First-principles data

[r2SCAN] amorphous InGaZnO4 of low density (5.24 g/cm³), 11 non-hydroxyl O atoms (those within 4 Å of the defect) at interstitial H (charge +1; as a hydroxyl; nearest metals Zn at 2.6 Å, Zn at 2.6 Å, In at 2.8 Å, In at 2.9 Å and Ga at 3.2 Å) (remark: not checked against measurements; a learned potential made the glass; without the cell's charged background, about 0.2 eV higher per unit of positive charge): average O 1s XPS binding-energy shift (initial-state approximation, referenced to the same atoms without the defect) = 0.10 eV